r2SCAN predicts that TiTc2Ge (Fm-3m) has a calculated density of 9.20 g/cc, a ΔE vs. competing phases of 121 meV per atom, an atomisation energy per atom of 5.68 eV per atom and a Fermi-level density of states of 0.91 per eV per atom.